Calculated properties

Within DFT-LDA, a nanosheet of ordered W$_{0.5}$Mo$_{0.5}$Se$_{2}$ [No. 51] (2 ML) is found to have an ionisation energy of 5.3 eV. The (110) surface of ZrSiO4 [I41/amd] (4.6 Å film) was studied in GGA-PBE, where its ionisation energy equals 7.8 eV.